DFT results

r²SCAN predicts that Pd4AgP (space group C2/c, No. 15) has a real part ε_1 of the complex permittivity for 633 nm light of -2.0 and an imaginary dielectric function ε_2(633 nm) of 16.